At the B2GP-PLYP-D3(BJ)//ωB97X-D3(BJ) level, electron attachment to an isolated B2(OH)4 molecule with dissociation into neutral HOBB(OH)2 and the OH⁻ anion (parent molecule: tetrahydroxydiboron) (remark: not checked against measurements) shows a reaction threshold energy from thermochemistry at 0 K of 4.52 eV.

At the B2GP-PLYP-D3(BJ)//ωB97X-D3(BJ) level, the gas-phase dissociative ionization e⁻ + Mo(CO)2(PMe3) → Mo(CO)(PMe3)⁺ + CO + 2 e⁻ (remark: not checked against measurements) shows a reaction threshold energy from thermochemistry at 0 K of 8.60 eV.

At the CCSD(T)//ωB97X-D3(BJ) level, the gas-phase dissociative electron attachment e⁻ + AsH2(OtBu) → AsH(OtBu)⁻ + H (remark: not checked against measurements) shows a reaction threshold energy from thermochemistry at 0 K of 1.85 eV.

At the CCSD(T)//ωB97X-D3(BJ) level, the gas-phase ion-pair formation e⁻ + MoOCl(OMe) → MoCl(OMe)⁺ + O⁻ + e⁻ (remark: not checked against measurements; some of this molecule's thresholds have a large triples correction) shows a reaction threshold energy from thermochemistry at 0 K of 12.80 eV.

At the PBE0-D3(BJ)//ωB97X-D3(BJ) level, the gas-phase ion-pair formation e⁻ + CrCl3 → CrCl2⁺ + Cl⁻ + e⁻ (remark: not checked against measurements) shows a reaction threshold energy from thermochemistry at 0 K of 9.10 eV.

According to CCSD(T)//ωB97X-D3(BJ), the gas-phase dissociative electron attachment e⁻ + GeMe2 → GeMe⁻ + CH3 (remark: not checked against measurements; a structure keeps a stray imaginary mode) has a reaction threshold energy from thermochemistry at 0 K of 1.91 eV.

At the B2GP-PLYP-D3(BJ)//ωB97X-D3(BJ) level, the gas-phase ion-pair formation e⁻ + GaMe(NCO) → GaMe⁺ + NCO⁻ + e⁻ (remark: not checked against measurements) shows a reaction threshold energy from thermochemistry at 0 K of 7.20 eV.

At the PBE0-D3(BJ)//ωB97X-D3(BJ) level, the gas-phase electron-impact dissociative ionization IrFCl3 + e⁻ → F⁺ + IrCl3 + 2e⁻ (remark: not checked against measurements) shows a reaction threshold energy from thermochemistry at 0 K of 20.59 eV.

According to ωB97M-V//ωB97X-D3(BJ), the gas-phase dissociative electron attachment e⁻ + BMe(OiPr) → B(OiPr) + CH3⁻ (remark: not checked against measurements) has a reaction threshold energy from thermochemistry at 0 K of 2.22 eV.

According to r²SCAN-D4//ωB97X-D3(BJ), the gas-phase ion-pair formation e⁻ + HfCl(OMe)2 → HfCl(OMe)⁺ + OCH3⁻ + e⁻ (remark: not checked against measurements) has a reaction threshold energy from thermochemistry at 0 K of 10.37 eV.

According to B2GP-PLYP-D3(BJ)//ωB97X-D3(BJ), the gas-phase dissociative electron attachment e⁻ + SiMe2(NMe2) → SiMe(NMe2) + CH3⁻ (remark: not checked against measurements) has a reaction threshold energy from thermochemistry at 0 K of 2.07 eV.

At the ωB97M-V//ωB97X-D3(BJ) level, the gas-phase dissociative ionization e⁻ + SiH3Ph → SiH3⁺ + Ph + 2 e⁻ (remark: not checked against measurements) shows a reaction threshold energy from thermochemistry at 0 K of 12.17 eV.